Simulation summary

LiZrIrPb (F-43m) | MS2 | electron effective mass m* 5.21 m_0
Fr2Se2S (Cmc21) | r2SCAN+D3(BJ)-ATM+SOC | electron effective mass m* 0.59 m_0
Na2BaP2 (I4/mmm) | r2SCAN | electron effective mass m* 0.42 m_0
Sn3P4 (P-43m) | PBEsol | electron effective mass m* 0.28 m_0
AlGa4N5 (I4/m) | r2SCAN (remark: doubtful) | electron effective mass m* 0.27 m_0
Mg4SnS4Te (R3m) | optB86b-vdW | electron effective mass m* 0.37 m_0
ordered K0.5Na0.5H2N (Pm) | HSE06 | electron effective mass m* 0.46 m_0
Li2SiO3 (Cc) | LDA | electron effective mass m* 0.56 m_0
NaGaSnO4 (I-4) | HSE06 | electron effective mass m* 0.41 m_0
Cs2MgZnSTe2 (Cm) | PBEsol (remark: doubtful) | electron effective mass m* 0.25 m_0
CsAuCdSe2 (Cmme) | WC | electron effective mass m* 0.28 m_0
NaAgSe (P63/mmc) | HLE16 | electron effective mass m* 0.17 m_0